DFT results

Compound, Symmetry, System, Theory, Remark, Result
adsorbate-free Mo(110), -, "surface Mo atom (bonded to 10 Mo, and to 2 C of the adsorbate; 0.1 Å above the adsorbate-free surface's top heavy atom; one of 2 alike) beside intact adsorbed HfCp2Me2, coverage 0.89 per nm²", r2SCAN on r2SCAN+rVV10 geometries, "partly dissociated, with a bond stretched by over 18%; at best metastable, as a reacted form is lower", "Q_Bader of Mo (ground state) 0.25 e; Bader atomic charge q(Mo) in the core-hole final state, hole charge counted -0.20 e"
2H-MoS2, P63/mmc, "O on S's site next to O on S's site, 2H polytype, at the measured lattice, charge 0", r²SCAN, -, "avg. Bader charge (3 Mo sites, 1.7 Å from defect center) 1.51 e; avg. Bader charge (11 S sites, 3.5 Å from defect center) -0.63 e; atoms-in-molecules (AIM) charge of one molybdenum atom 3.6 Å from the defect's center 1.25 e; avg. Bader charge (4 S sites, 5.7 Å from defect center) -0.63 e"
an extra Mo atom in amorphous InGaZnO4, -, "charge +5, mean over cells", r²SCAN, a learned potential made the glass; charge or spin leaves the guest in some cells; a saddle is unconfirmed, QTAIM charge of Mo at the transition state of migration 2.60 e; total magnetic moment at the transition state of migration 1 Bohr magnetons; distance from Mo to its nearest atom at the transition state of migration 1.74 Å; E_strain of the glass (transition state of migration) 16.36 eV
"Mo/1H-WS2 monolayer with one upper-face S monovacancy (one Mo atom, no substrate)", -, where it lands from below, r2SCAN+rVV10, -, Bader charge of Mo 0.86 e; Hirshfeld moment on Mo 3.81 Bohr magnetons; spin moment of the whole cell (N↑ − N↓) 4 Bohr magnetons; closest Mo–S distance 2.43 Å; closest Mo–W distance 2.93 Å
interstitial Mo in organosilicate glass (SiCOH) with CH2 making up a quarter of the inter-silicon bridges, -, "charge +1, mean over cells' lowest sites", r²SCAN, the glass is a bond-switching model, Bader charge of Mo 1.26 e; spin moment of the whole cell (N↑ − N↓) 3.7 Bohr magnetons
Ti2AlC, No. 194, Mo substitutional on Ti, r²SCAN, -, "Bader charge on Mo 0.44 e; Mo site moment, m(Mo) 0.0 Bohr magnetons; relaxation volume -2.7 Å^3; nearest Mo–C separation 2.11 Å"
WSi2, No. 139, Mo substitutional on Si, r²SCAN, -, "Bader charge on Mo 0.44 e; Mo site moment, m(Mo) 0.82 Bohr magnetons; relaxation volume 7.4 Å^3; nearest Mo–W separation 2.58 Å; nearest Mo–Si separation 2.64 Å"
ZrN, No. 225, Mo substitutional on Zr, r²SCAN, -, "Bader charge on Mo 1.12 e; Mo site moment, m(Mo) 0.0 Bohr magnetons; relaxation volume -3.8 Å^3; nearest Mo–N separation 2.32 Å"